Calculated properties

r2SCAN meta-GGA gives an O atom (neighbours Zn at 1.88 Å (which has 4 O), Zn at 1.88 Å (3 O), In at 2.05 Å (5 O); 2.49 Å from the defect) at an O vacancy holding one H (charge +1; as H on metal; the missing O was bonded to 1 In, 1 Ga and 1 Zn; nearest metals Ga at 1.7 Å, Zn at 2.1 Å, In at 2.3 Å, Zn at 2.8 Å and Zn at 3.0 Å) in amorphous form of InGaZnO4 (remark: not checked against measurements; a learned potential made the glass; without the cell's charged background, about 0.2 eV higher per unit of positive charge; with the core hole its sign may differ) an initial-state contribution to the O 1s binding energy shift from the average over O atoms in the defect-free film of -0.11 eV and an O 1s binding energy shift in the initial-state approximation, relative to the same atom without the defect of 0.63 eV.